| formula | space group | functional | result |
|---|---|---|---|
| rhombohedral In₇Te₁₀ | R32 | a fit to the RPA's screening (on r2SCAN's bands) | range-separation parameter μ 1.12 Å⁻¹ |
| orthorhombic Sr₂CuGa₃ | Fmmm | r²SCAN | maximum magnetic moment on an individual atom 0.06 μB; net magnetization 0.00 T; unsigned degree of spin polarisation at E_F 0.00 %; energy of the lowest non-ferromagnetic order relative to the ferromagnetic state -7 meV per magnetic atom |
| hexagonal Zr₄CuO₂ | P6₃/mmc | r²SCAN | bulk elastic modulus 160 GPa |
| FeRh7 | Fm-3m | r²SCAN | density 11.84 g/cm^3; energy relative to the most stable decomposition products -6 meV/atom; E_coh 5.41 eV per atom; D(E_F) 0.90 per eV per atom |